DFT results

majindeite (Mg$_{2}$Mo$_{3}$O$_{8}$), silicon substitutional on oxygen (next to 2 Mg and 2 Mo), 1 in every 16 substituted by DFT (PBEsol) (remark: doubtful: the cells may differ in a second way, such as a distortion that only some of them made, so their differences needn't come from the stated change) => energy of substitution 4.4 eV
defect chalcopyrite HgAl$_{2}$S$_{4}$, silicon substitutional on aluminum (site 1 of 2), 1 in every 10 substituted by SevenNet-0 (machine-learned potential) => energy of substitution 1.2 eV